First-principles data

r2SCAN run on TlIO4 (I41/a) finished: Tl-projected mean phonon frequency = 46 1/cm, I-projected mean phonon frequency = 223 1/cm, O-projected mean phonon frequency = 380 1/cm
r2SCAN run on Sr₂CuH₂Se₄O₁₂ (P1̄, triclinic) finished: Sr-projected mean phonon frequency = 129 1/cm, Cu-projected mean phonon frequency = 213 1/cm, H-projected mean phonon frequency = 1662 1/cm, Se-projected mean phonon frequency = 250 1/cm, O-projected mean phonon frequency = 423 1/cm
r2SCAN run on AlPt₂Mg₃ (Fd3̄m, cubic) finished: Mg-projected mean phonon frequency = 233 1/cm, Pt-projected mean phonon frequency = 95 1/cm, Al-projected mean phonon frequency = 273 1/cm
r2SCAN run on CuYCaTeS₂ (Cmcm, orthorhombic) finished: Ca-projected mean phonon frequency = 153 1/cm, Y-projected mean phonon frequency = 139 1/cm, Cu-projected mean phonon frequency = 125 1/cm, Te-projected mean phonon frequency = 108 1/cm, S-projected mean phonon frequency = 227 1/cm
r2SCAN run on ZnGeF₆ (P3̄1c, trigonal) finished: Zn-projected mean phonon frequency = 184 1/cm, Ge-projected mean phonon frequency = 314 1/cm, F-projected mean phonon frequency = 340 1/cm
r2SCAN run on ThCr2Si2-type Co₂LaSi₂ finished: La-projected mean phonon frequency = 115 1/cm, Co-projected mean phonon frequency = 207 1/cm, Si-projected mean phonon frequency = 306 1/cm
r2SCAN+rVV10 run on CdTbRbTe₃ (Cmcm, orthorhombic) finished: Rb-projected mean phonon frequency = 65 1/cm, Tb-projected mean phonon frequency = 88 1/cm, Cd-projected mean phonon frequency = 101 1/cm, Te-projected mean phonon frequency = 97 1/cm
r2SCAN+rVV10 run on KCsSiSeS₂ (C2/m, monoclinic) finished: Cs-projected mean phonon frequency = 59 1/cm, K-projected mean phonon frequency = 101 1/cm, Si-projected mean phonon frequency = 379 1/cm, Se-projected mean phonon frequency = 120 1/cm, S-projected mean phonon frequency = 226 1/cm
r2SCAN+rVV10 run on GaSiS3 (P-31m) finished: Ga-projected mean phonon frequency = 136 1/cm, Si-projected mean phonon frequency = 397 1/cm, S-projected mean phonon frequency = 257 1/cm
r2SCAN run on orthorhombic NaClO₄ (Cmcm, orthorhombic) finished: Na-projected mean phonon frequency = 152 1/cm, Cl-projected mean phonon frequency = 659 1/cm, O-projected mean phonon frequency = 482 1/cm
r2SCAN run on CuCaSb (P6₃/mmc, hexagonal) finished: centroid of the phonon DOS = 133 1/cm, Debye temperature from the mean phonon frequency = 255 K, largest phonon DOS gap = 0 1/cm, zero-point energy correction = 24.8 meV atom⁻¹, heat capacity per unit mass at constant volume and 298 K = 0.319 J g⁻¹ K⁻¹
r2SCAN run on GaFe (R3̄m, rhombohedral) finished: Fe-projected mean phonon frequency = 198 1/cm, Ga-projected mean phonon frequency = 153 1/cm
r2SCAN+rVV10 run on MgHg2S3 (Cmc21) finished: Mg-projected mean phonon frequency = 259 1/cm, Hg-projected mean phonon frequency = 56 1/cm, S-projected mean phonon frequency = 240 1/cm
r2SCAN run on IrMgGd₂O₆ (P2₁/c, monoclinic) finished: centroid of the phonon DOS = 331 1/cm, Debye temperature from the mean phonon frequency = 635 K, largest phonon DOS gap = 37 1/cm, zero-point energy correction = 61.6 meV atom⁻¹, heat capacity per unit mass at constant volume and 298 K = 0.314 J g⁻¹ K⁻¹
r2SCAN run on GaRuMoLi (F4̄3m, cubic) finished: Li-projected mean phonon frequency = 436 1/cm, Mo-projected mean phonon frequency = 193 1/cm, Ru-projected mean phonon frequency = 188 1/cm, Ga-projected mean phonon frequency = 178 1/cm
r2SCAN+rVV10 run on ZrIn₃Sc₃Se₈ (R3̄m, rhombohedral) finished: centroid of the phonon DOS = 131 1/cm, Debye temperature from the mean phonon frequency = 251 K, largest phonon DOS gap = 0 1/cm, zero-point energy correction = 24.4 meV atom⁻¹, heat capacity per unit mass at constant volume and 298 K = 0.299 J g⁻¹ K⁻¹
r2SCAN+U run on V₂Ni₃O₈ (Cmce, orthorhombic) finished: Ni-projected mean phonon frequency = 220 1/cm, V-projected mean phonon frequency = 411 1/cm, O-projected mean phonon frequency = 455 1/cm
r2SCAN+rVV10 run on BiTlSe₂ (R3̄m, rhombohedral) finished: Tl-projected mean phonon frequency = 44 1/cm, Bi-projected mean phonon frequency = 69 1/cm, Se-projected mean phonon frequency = 113 1/cm
r2SCAN+U run on FeBa₂SbO₆ (Fm3̄m, cubic) finished: Ba-projected mean phonon frequency = 119 1/cm, Fe-projected mean phonon frequency = 222 1/cm, Sb-projected mean phonon frequency = 240 1/cm, O-projected mean phonon frequency = 383 1/cm
r2SCAN run on Sc2Se3 (Fddd) finished: Sc-projected mean phonon frequency = 197 1/cm, Se-projected mean phonon frequency = 142 1/cm
r2SCAN run on BaCuSF (P4/nmm) finished: Ba-projected mean phonon frequency = 105 1/cm, Cu-projected mean phonon frequency = 81 1/cm, S-projected mean phonon frequency = 209 1/cm, F-projected mean phonon frequency = 242 1/cm
r2SCAN+U run on Mn₂CrV₃P₆O₂₄ (P1, triclinic) finished: Mn-projected mean phonon frequency = 156 1/cm, Cr-projected mean phonon frequency = 320 1/cm, V-projected mean phonon frequency = 320 1/cm, P-projected mean phonon frequency = 641 1/cm, O-projected mean phonon frequency = 508 1/cm
r2SCAN run on Cs₄PaO₁₁C₃ (C2/c, monoclinic) finished: centroid of the phonon DOS = 418 1/cm, Debye temperature from the mean phonon frequency = 803 K, largest phonon DOS gap = 381 1/cm, zero-point energy correction = 77.8 meV atom⁻¹, heat capacity per unit mass at constant volume and 298 K = 0.350 J g⁻¹ K⁻¹
r2SCAN+rVV10 run on CdHgTe₂ (I4̄2d, tetragonal) finished: Hg-projected mean phonon frequency = 58 1/cm, Cd-projected mean phonon frequency = 94 1/cm, Te-projected mean phonon frequency = 109 1/cm